Computed values

Formula  System  Theory  Remark  Result
amorphous Si2N2O network  reaction Si-N + H2S → Si-SH + H-N of one molecule with one Si-N bond, mean value for 3 representative bonds  rev-vdW-DF2 on r2SCAN+rVV10 geometries  barely checked against measurements; a learned potential made the glass; probably about 0.2 eV too low, to judge by coupled cluster on molecules; many such bonds gave no path; at some sites the attacked bond doesn't fully break  E_TS (vs. free gas + empty glass) 3.82 eV; E_act with respect to the molecule's most favorable state next to the bond 2.85 eV
amorphous TeO2  reaction Te-O + HF → Te-F + H-O of one molecule with one Te-O bond, lowest found in a search over such bonds  r2SCAN on r2SCAN+rVV10 geometries  barely checked against measurements; a learned potential made the glass; probably about 0.2 eV too low, to judge by coupled cluster on molecules; the molecule may have easier ways to react  E_TS (vs. free gas + empty glass) -0.07 eV
amorphous La2Si2O7 network  reaction Si-O + HF → Si-F + H-O of one molecule with one Si-O bond, one scissile bond of 1.64 Å chosen for a low-energy product, 4 O around the attacked Si, 1 Si and 2 La around the leaving O at 96° and 108° to the scissile bond  PBE0-D3(BJ) on r2SCAN+rVV10 geometries  barely checked against measurements; a learned potential made the glass; other bonds change too; probably about 0.2 eV too low, to judge by coupled cluster on molecules; the search is unsure in glasses with a metal; the highest of 2 saddles; a higher saddle may lie on the way  E_TS (vs. free gas + empty glass) 0.51 eV
amorphous Ga2O3 network  reaction Ga-O + H2 → Ga-H + H-O of one molecule with one Ga-O bond, a single typical 1.92 Å bond between the attacked Ga (bound to 5 O) and the leaving O (bound to 3 Ga, angles to the bond 113° and 115°)  rev-vdW-DF2 on r2SCAN+rVV10 geometries  barely checked against measurements; a learned potential made the glass; probably about 0.2 eV too low, to judge by coupled cluster on molecules; the search is unsure in glasses with a metal; reducing the cations instead may be far more favourable; a higher saddle may lie on the way  E_TS (vs. free gas + empty glass) 2.24 eV; E_act with respect to the molecule's most favorable state next to the bond 1.52 eV
amorphous SiOCN with 11% H (modelled as Si40O40N18C10H14)  reaction Si-C + HBr → Si-Br + H-C of one molecule with one Si-C bond, lowest found in a search over such bonds  r2SCAN on r2SCAN+rVV10 geometries  barely checked against measurements; the glass is a bond-switching model; probably about 0.2 eV too low, to judge by coupled cluster on molecules  E_TS (vs. free gas + empty glass) 0.81 eV
amorphous TiO2 network  reaction Ti-O + H2S → Ti-SH + H-O of one molecule with one Ti-O bond, mean value for 2 representative bonds  PBE0-D3(BJ) on r2SCAN+rVV10 geometries  barely checked against measurements; a learned potential made the glass; probably about 0.2 eV too low, to judge by coupled cluster on molecules; the search is unsure in glasses with a metal; many such bonds gave no path; the molecule may have easier ways to react; at some sites the attacked bond doesn't fully break; at some sites it includes a lasting rearrangement of the glass  E_TS (vs. free gas + empty glass) 3.19 eV
low-k organosilicate glass (SiCOH) with a 1:3 CH3:Si ratio (Si30C10O55H30 supercell)  reaction Si-CH3 + HBr → Si-Br + CH4 of one molecule with one Si-CH3 bond, attack at the Si of one SiO3C1 unit, 1.83 Å bond taken as typical, leaving C attached to 3 H and 1 Si at 110°, 111° and 111° to this bond  PBE0-D3(BJ) on r2SCAN+rVV10 geometries  barely checked against measurements; the glass is a bond-switching model; probably about 0.2 eV too low, to judge by coupled cluster on molecules  E_TS (vs. free gas + empty glass) 1.82 eV; E_act with respect to the molecule's most favorable state next to the bond 1.94 eV
dimerized Si(100)-(2×1) with one terminal Si-H bond per dimer atom  etch step (*Si)2(*SiH)Si(NH2) + HCl(g) → (*Si)2SiCl(NH2) + *SiH2 (HCl breaking the Si-Si dimer bond), 1.18 nm² surface cell  rev-vdW-DF2//r2SCAN+rVV10  r2SCAN+rVV10 missed its lab check on barriers; a higher saddle may lie on the way  E_TS (relative to separated reactants) 0.66 eV; ΔE‡_rev 1.61 eV